* TiNb3SSe7 (Pm): r2SCAN+D3(BJ) (remark: doubtful: a missing or small moment may come from starting with too little spin, or none) magnetic moment per atom 0.1 μB per atom
* hexagonal scandium iron antimonide ScFeSb (P6_3mc), ↑↓↑↓ spin stacking of (0001) planes: SOGGA magnetic moment per atom 0.0 μB per atom
* orthorhombic Hg2 Mn2 S1 Te3 (Pmmm): r²SCAN magnetic moment per atom 1.2 μB per atom
* CuNiO2 (C2/c): r²SCAN magnetic moment per atom 0.2 μB per atom
* tetragonal Co-Pd-Pt compound Co2Pd2Pt (I4mm): optPBE-vdW magnetic moment per atom 0.8 μB per atom
* orthorhombic Co-Pd-Fe compound Co2Pd3Fe (Pmm2): AM05 magnetic moment per atom 1.2 μB per atom
* orthorhombic U-Ga compound UGa (Cmmm), input structure: Cmcm, No. 63: PBEsol+SOC (remark: doubtful) magnetic moment per atom 0.2 μB per atom
* tetragonal thallium manganese fluoride Tl2MnF4 (I4/mmm), lattice parameters set to Cs2MnF4 values: GGA-PBEsol magnetic moment per atom 0.7 μB per atom
* orthorhombic W-Pt-Co compound WPt2Co (Cmcm), lattice parameters set to WRh2Co values: HSE magnetic moment per atom 0.6 μB per atom
* tetragonal Cr-Fe-Cu compound CrFe2Cu (I4/mmm): GGA-PBEsol (remark: doubtful) magnetic moment per atom 0.6 μB per atom
* Ti2FeF9 (P-3m1): PBEsol+SOC magnetic moment per atom 0.2 μB per atom
* monoclinic Ag1 Cr1 P2 S6 (P2/c), uniaxial [001] strain of +2.4%: DFT-LDA (remark: not the ground state) magnetic moment per atom 0.3 μB per atom
* tetragonal Mn-Pt compound MnPt7 (I4/mmm), uniaxial [001] strain of +1.5%: GGA-PBEsol magnetic moment per atom 0.0 μB per atom
* VHfS4 (I-4), spins alternating (001) planes: GGA-PBEsol magnetic moment per atom 0.0 μB per atom
* CdCoF5 (Immm), +3.6% shear strain between [010] and [001]: HSE (remark: doubtful: two programs disagree under PBEsol) magnetic moment per atom 0.6 μB per atom
* MnAuSe4 (P2/m), spins 120° spiral: DFT-LDA magnetic moment per atom 0.0 μB per atom
* tetragonal Ag2 Ge1 Mn1 S4 (I-4), parallel spin alignment: OFR2 magnetic moment per atom 0.6 μB per atom
* L12 PtNi3, +1.2% shear, axes [110] and [001]: r²SCAN magnetic moment per atom 0.7 μB per atom; vs measured: unstrained PtNi3 (Cu3Au type (L1_2), ordered, Pm-3m): saturation moment per atom = 0.38 μB (annealed, ordered; extrapolated to 0 K)
* tetragonal Mn-Fe-Ni-Pd compound Mn3Fe7Ni2Pd2 (P4mm): r²SCAN magnetic moment per atom 2.2 μB per atom
* orthorhombic uranium rhodium silicide URh2Si2 (Fmmm), (110) in-plane biaxial strain of +2.25%, no out-of-plane cell relaxation: HSE magnetic moment per atom 0.0 μB per atom
* trigonal hafnium tantalum vanadium carbide Hf5TaVC3 (P3m1): r2SCAN+SOC magnetic moment per atom 0.2 μB per atom
* CrCo (Pm-3m): PBEsol+SOC (remark: doubtful) magnetic moment per atom 1.4 μB per atom
* orthorhombic Co-Pd-Cu compound Co2Pd2Cu3 (Imm2), uniaxial [100] strain of +1%: r²SCAN magnetic moment per atom 0.6 μB per atom
* rhombohedral potassium samarium selenide KSmSe2 (R-3m), uniaxial [11-20] strain of +2%: r²SCAN magnetic moment per atom 1.2 μB per atom
* trigonal Mn1 O6 Ra1 Te1 (P312): PBEsol+SOC magnetic moment per atom 0.3 μB per atom
* monoclinic Ca2 Mn1 O6 Sb1 (C2/m): GGA-PBEsol (remark: not the ground state) magnetic moment per atom 0.4 μB per atom
* tetragonal erbium tin oxide ErSnO (P4/nmm): GGA-PBEsol magnetic moment per atom 0.9 μB per atom
* monoclinic Cr1 Cs1 S7 Sb2 (C2), parallel spin alignment: r²SCAN (remark: doubtful: the cell isn't fully relaxed) magnetic moment per atom 0.3 μB per atom
* monoclinic titanium manganese selenide TiMnSe4 (P2/m): r2SCAN+rVV10 magnetic moment per atom 0.5 μB per atom
* orthorhombic Ta-Mn-Ir compound TaMnIr2 (Pmmm), pressurized to 4 GPa: GGA-PBEsol (remark: not the ground state) magnetic moment per atom 0.0 μB per atom
* trigonal Se2 Te4 V3 (P3m1): optB86b-vdW magnetic moment per atom 0.3 μB per atom
* orthorhombic iron nickel boride FeNi7B4 (Cmm2), +1.5% shear, axes [001] and [010]: PBEsol+SOC magnetic moment per atom 0.2 μB per atom